Computed values

With transition-state theory on r2SCAN+rVV10, we obtain for the reaction CH3O3S* + H2 → MeSO3H + H* at a full inhibitor layer of methanesulfonic acid (bound by MeSO3H + OH* → CH3SO3* + H2O; 3.4 per nm²) on a-SiO2 (4.1 OH/nm²) (1.45 nm² cell, gas at 10 Pa) (remark: this method missed its lab check on layers' densities and losses; one patch of a glass that a learned potential made; the slab has a lower form) a common logarithm of k_des in s⁻¹ for the volatile product at 250 °C of 10.7 and a lg of the reactive collision probability at the surface at 250 °C of -19.7.

Calculations on tetragonal Ga3Nb5 in I4/mcm, #140 (r2SCAN structure) with HSE06 hybrid DFT yield a ⟨vF⟩ of 4.36 ×10⁵ m/s.

Calculations on acetic acid adsorbed on disordered RuO2 layer on Ru(0001), with 3.8 OH per nm² (a model of ruthenium's native oxide) (1.57 nm² cell) with transition-state theory on optB88-vdW//r2SCAN+rVV10 (remark: not checked against measurements; its electronic state is in doubt; one patch of a glass that a learned potential made) yield a molecular desorption activation energy from the local Arrhenius slope at 250 °C of 1.27 eV, a base-10 logarithm of the rate constant for desorption of the intact molecule in s⁻¹ at 150 °C of 2.5, a base-10 logarithm of the rate constant for desorption of the intact molecule in s⁻¹ at 250 °C of 5.4, a base-10 logarithm of the rate constant for desorption of the intact molecule in s⁻¹ at 350 °C of 7.4 and a base-10 logarithm of the rate constant for desorption of the intact molecule in s⁻¹ at 450 °C of 8.8.

Calculations on a H–Si defect pair (H(i)–Si(N)) in beta-N4Si3 in P63/m, #176 (charge +1, spin 1/2, on the N site with 3 Si at a mean 1.74 Å, about Cs symmetry) with PBEsol on HSE06 geometries (remark: this charge is never the stable one) yield a N↑ − N↓ summed over all H atoms of 0.00 electrons, a N↑ − N↓ summed over all N atoms of 0.41 electrons and a N↑ − N↓ summed over all Si atoms of 0.58 electrons.

With r2SCAN meta-GGA, we obtain for the O interstitial (O(i)) in cubic AlNi in Pm-3m, #221 (most stable site without zero-point energy, O next to 2 Al and 2 Ni) a QTAIM atomic charge q(O) of -1.54 e and an O Bader volume of 9.8 Å3.

With r2SCAN meta-GGA, we obtain for a Ga atom (bonded to 4 O; 3.66 Å from the defect) at interstitial H (charge -1; as a hydroxyl; nearest metals Zn at 2.5 Å, Zn at 2.5 Å, Zn at 2.5 Å, Ga at 3.2 Å and Ga at 3.2 Å) in amorphous In-Ga-Zn-O (In:Ga:Zn = 1:2:1) (remark: such values missed their lab check; a learned potential made the glass; metals trap two of the electrons, and in HSE06 such forms are almost never as stable as charge +1; includes a lasting rearrangement of the glass) a NQCC C_Q for Ga-71 of 13.2 MHz and an EFG asymmetry parameter η of 0.84.

With rev-vdW-DF2, we obtain for aniline adsorbed on Mo(110), with half a layer of O in threefold hollows (2×1) (coverage 0.89 per nm², intact) (remark: not checked against measurements) an adsorption energy (negative if bound) of -1.22 eV.

Calculations on SiCl3CH3* on Si-terminated Mo5Si3(110) with r2SCAN+rVV10//rev-vdW-DF2 (remark: the same calculation in rev-vdW-DF2 missed its lab check on binding energies) yield a Gibbs free energy change on adsorption (harmonic) at 200 °C and 10 Pa of 0.76 eV, a Gibbs free energy change on adsorption (harmonic) at 300 °C and 10 Pa of 1.00 eV and a Gibbs free energy change on adsorption (harmonic) at 400 °C and 10 Pa of 1.23 eV.

Calculations on the recoil ejection of Cu from the surface of initially bare Cu(111), then modified (added F: 1.5 per nm²) (kick along the outward normal to the Cu atom, which has 9 Cu-Cu and 1 Cu-F bonds to the surface and lies 1.40 Å below the highest atom, 0.66 nm² cell at 0 K, one trajectory after a recoil of 5.706 eV) with r2SCAN molecular dynamics (remark: may be off, as the trajectory didn't conserve energy well) yield a spin moment inside the atomic spheres of the copper at 13.99 fs of 0.00 μB, a spin moment inside the atomic spheres of the copper at 25.69 fs of 0.00 μB, a spin moment inside the atomic spheres of the copper at 40.74 fs of 0.00 μB, a spin moment inside the atomic spheres of the copper at 57.29 fs of 0.00 μB, a spin moment inside the atomic spheres of the copper at 76.2 fs of 0.00 μB and a spin moment inside the atomic spheres of the copper at 95.81 fs of 0.00 μB.

With HSE06 hybrid DFT, we obtain for Mn substitutional at the Hf site of freestanding single-layer 1T-HfS2 (remark: a hybrid suits the metal reservoir poorly; a lower bound, as the guest's own compounds aren't counted; not checked against measurements) an E_form (neutral, Hf-rich, α-Mn reservoir) of 3.81 eV and an E_form (neutral, S-rich, α-Mn reservoir) of -1.50 eV.

Calculations on the gas-phase reaction Al(N(CH3)2)(CH3)2 → Al(CH3N)(CH3)2 + CH3 with PBE0-D3(BJ) (remark: not checked against measurements) yield a ΔHr(T = 298 K) of 354.1 kJ/mol and a reaction entropy change, ΔSr, at 298 K and 1 bar of 187 J/(mol K).

With r2SCAN+rVV10, we obtain for Zr(NMe2)4 adsorbed on bare β-Ga2O3(010) (coverage 0.73 per nm², intact) (remark: partly dissociated, with a bond stretched by over 18%; the surface is metastable, as it has a lower form; a bond of the surface opens) a d_min(Zr_ads-O_surf) of 2.06 Å, a d_min(N_ads-Ga_surf) of 1.94 Å, a largest adsorption-induced change in Zr-N bond length of 0.505 Å, a largest adsorption-induced change in C-N bond length of 0.045 Å and a largest adsorption-induced change in C-H bond length of -0.010 Å.

With PBE0-D3(BJ), we obtain for the gas-phase reaction MnCp(CO)2(NMe3) → MnCp(CO)2 + NMe3 an initial-state Mn-N bond length for the ligand that is lost of 2.137 Å, a total Wiberg-Mayer bond index to the leaving ligand of 0.33, a relaxed force constant (1/compliance constant) of the scissile bond of 114 N/m, a net charge on the dissociating ligand in the undissociated reactant from Bader analysis of 0.12 e and a vertical electronic dissociation energy (unrelaxed fragments) of 164 kJ/mol.

Calculations on gaseous WH2F⁺ (triplet, cation of: fluorodihydridotungsten) with r2SCAN-D4//ωB97X-D3(BJ) (remark: the singlet is spin-contaminated, so the true gap is probably about twice this) yield a S–T gap E_singlet − E_triplet (without ZPVE) of 0.31 eV.

With r2SCAN ΔSCF on r2SCAN+rVV10 geometries, we obtain for a C atom (bonded to 3 H and Si; one of 3 alike) of intact adsorbed SiMe3(OEt) on a-Al2O3 (7.2 OH/nm²) (coverage 0.90 per nm²) (remark: not checked against measurements; one small patch, and a learned potential made the glass; the surface is metastable, as it has a lower form) a core-level C 1s binding-energy shift (relative to C bonded to 3 H and Si in gaseous SiMe3(OEt)) of 0.01 eV, an initial-state part of the C 1s shift (relative to C bonded to 3 H and Si in gaseous SiMe3(OEt)) of 0.75 eV and a final-state (screening) part of the C 1s shift (relative to C bonded to 3 H and Si in gaseous SiMe3(OEt)) of -0.74 eV.

With r2SCAN meta-GGA, we obtain for substitutional Y on the Ga site (Y(Ga)) in monoclinic GaInO4Zn in P2/m, #10 (Ga and Zn ordered in rows, charge 0) a q_Bader(O) averaged over 3 atoms 2.1 Å from the defect center of -1.33 e, a Q_O (Bader, single atom at r = 2.2 Å from the defect centre) of -1.35 e, a Q_O (Bader, single atom at r = 2.3 Å from the defect centre) of -1.35 e, a Q_Ga (Bader, single atom at r = 3.2 Å from the defect centre) of 1.93 e, a q_Bader(Zn) averaged over 2 atoms 3.2 Å from the defect center of 1.33 e and a q_Bader(Zn) averaged over 4 atoms 3.4 Å from the defect center of 1.32 e.

With RPBE-D3//r2SCAN+rVV10, we obtain for CO2 on Si(111) terminated by one H atom per surface Si atom (coverage 0.87 per nm², intact) (remark: not checked against measurements) an adsorption energy (negative if bound) of -0.14 eV.

With r2SCAN+rVV10, we obtain for zinc and silicon co-doped zinc blende Al0.75Sc0.25N, 8.33 at.% Zn and 8.33 at.% Si on the cation sublattice (stress-free, one quasi-random Al28Sc12Si4Zn4N48 cell) (remark: not checked against measurements) a total energy relative to the wurtzite structure of 95.5 meV per formula unit.

Calculations on an O atom (bonded to 1 Ga and 2 Zn; 2.59 Å from the defect) at interstitial H (charge -1; as H on metal; nearest metals Ga at 1.6 Å, Ga at 2.4 Å, In at 2.4 Å, Zn at 2.5 Å and Zn at 3.2 Å) in amorphous In-Ga-Zn-O (In:Ga:Zn = 1:1:2) with HSE06 on r2SCAN geometries (remark: such values missed their lab check; a learned potential made the glass; usually not the lowest form at this charge) yield a ¹⁷O C_Q of 3.82 MHz.

Calculations on a Zn atom (bonded to 4 O; 3.82 Å from the defect) at an O vacancy (charge +2; the missing O was bonded to 1 In and 2 Ga; nearest metals Ga at 2.2 Å, In at 2.3 Å, Ga at 2.4 Å, Ga at 3.4 Å and Zn at 3.5 Å) in amorphous In-Ga-Zn-O (In:Ga:Zn = 2:3:1) with r2SCAN meta-GGA (remark: not checked against measurements; a learned potential made the glass; without the cell's charged background, about 0.2 eV higher per unit of positive charge; with the core hole its sign may differ) yield a Zn 1s BE shift (initial state only) vs. mean Zn BE of the defect-free film of 0.32 eV and a defect-induced initial-state shift in the Zn 1s binding energy of the same atom of 0.05 eV.

Calculations on the appearance of I⁺ from gaseous CClBrI2 under electron impact (co-products: CClBrI + 2 e⁻) with CCSD(T)//ωB97X-D3(BJ) yield a 0 K thermochemical limit for the reaction of 11.87 eV.

With CCSD(T)//ωB97X-D3(BJ), we obtain for gaseous SiH3(NiPr2) (name: (diisopropylamino)silane (DIPAS)) (remark: not checked against measurements) a VIE of 8.13 eV and an ionization energy (adiabatic) of 7.73 eV.

Calculations on Hf0.5Zr0.5O2 with the monoclinic P21/c structure, Mg acceptors on 3.12% of the cation sublattice, O-site vacancies (1.56%) providing charge compensation (stress-free, one quasi-random Zr16Hf15MgO63 cell) with HSE06 on r2SCAN+rVV10 geometries (remark: not checked against measurements) yield a shift of the highest occupied level from its position in the polar Pca2_1 phase, using anion alignment of 0.02 eV and a CBM position referenced to the CBM of the polar Pca21 phase, using anion alignment of 0.15 eV.

Calculations on the gas-phase ion-pair formation e⁻ + ZnCl2(NCMe) → ZnCl(NCMe)⁺ + Cl⁻ + e⁻ (NCMe: acetonitrile) with ωB97M-V//ωB97X-D3(BJ) (remark: not checked against measurements) yield a 0 K thermochemical limit for the reaction of 6.79 eV.

With vdW-DF2, we obtain for CO2 on the bare CoSi2(111) surface, terminated by a complete Si-Co-Si trilayer (coverage 0.91 per nm², intact) (remark: not checked against measurements) an adsorption energy (negative if bound) of 0.21 eV.

With r2SCAN meta-GGA, we obtain for an O atom (bonded to 2 In and 2 Zn; 2.62 Å from the defect) at an O vacancy (charge +2; the missing O was bonded to 1 In and 4 Zn; nearest metals Zn at 2.0 Å, Zn at 2.0 Å, In at 2.3 Å, Zn at 2.8 Å and Zn at 2.9 Å) in amorphous In-Zn oxide (In:Zn = 1:3) (remark: not checked against measurements; a learned potential made the glass; without the cell's charged background, about 0.2 eV higher per unit of positive charge; with the core hole its sign may differ) an O 1s BE shift (initial state only) vs. mean O BE of the defect-free film of 0.27 eV and a defect-induced initial-state shift in the O 1s binding energy of the same atom of 0.47 eV.

With ωB97M-V//ωB97X-D3(BJ), we obtain for the gas-phase electron-impact dissociative ionization NiO + e⁻ → Ni⁺ + O + 2e⁻ (remark: not checked against measurements; unsure, as CCSD(T) disagrees; the double hybrid and the other functionals disagree) a 0 K thermochemical limit for the reaction of 11.15 eV.

Calculations on the gas-phase dissociative electron attachment e⁻ + InCl3(OH2) → InCl2(OH2) + Cl⁻ with B2GP-PLYP-D3(BJ)//ωB97X-D3(BJ) (remark: not checked against measurements) yield a 0 K thermochemical limit for the reaction of 0.29 eV.

With rev-vdW-DF2, we obtain for gaseous AlBr3 in the saturated vapor over solid Al2Br6 (molecular crystal, space group P21/c, 2 formula units per primitive cell) (remark: this method missed its lab check on differences between like compounds; melting and decomposition are ignored; a very soft mode may overstate the entropy and pressure; this functional's sublimation energies depend on the pseudopotentials) an equilibrium mole fraction at the temperature corresponding to a vapor pressure of 1 mmHg of 0.0027.

Calculations on a freestanding (101)-oriented tetragonal Hf0.5Zr0.5O2 (P42/nmc) thin film with a thickness of 8 cation layers (indexed on a 3.6 × 3.6 × 5.2 Å cell, Hf and Zr in alternate planes, with 4 H2O taken up on each face per 45 Å² cell) with r2SCAN+rVV10 (remark: not checked against measurements) yield a cation-plane spacing d(1–2), numbered from the outermost plane, mean of top and bottom of 2.975 Å, a cation-plane spacing d(2–3), numbered from the outermost plane, mean of top and bottom of 2.954 Å, a cation-plane spacing d(3–4), numbered from the outermost plane, mean of top and bottom of 2.948 Å and a cation-plane spacing d(4–5), numbered from the outermost plane, mean of top and bottom of 2.947 Å.

Calculations on the gas-phase reaction WCp2H2 + NH3 → WCpH2(NH2) + CpH with ωB97M-V//PBE0-D3(BJ) (remark: not checked against measurements; the saddle lies below the separated products; the barrier from the reactants' complex may be much higher) yield a one-step enthalpic barrier at 298 K, measured from the isolated reactants of 200.3 kJ/mol, a single-step Gibbs energy of the transition state relative to separated reactants at 298 K and 1 bar of 246 kJ/mol, a single-step Gibbs energy of the transition state relative to separated reactants at 500 K and 1 bar of 277 kJ/mol and a single-step Gibbs energy of the transition state relative to separated reactants at 700 K and 1 bar of 307 kJ/mol.

Calculations on gaseous SnCl3(NHtBu) (name: (tert-butylamido)trichlorotin) with binary-encounter-Bethe (BEB) theory on Hartree-Fock orbitals with an ωB97M-V threshold (remark: not checked against measurements) yield a total electron-impact ionization cross section at 70 eV of 24.1 Å², a total electron-impact ionization cross section at 100 eV of 23.4 Å², a total electron-impact ionization cross section at 200 eV of 18.4 Å², a total electron-impact ionization cross section at 500 eV of 10.7 Å² and a total electron-impact ionization cross section at 1000 eV of 6.44 Å².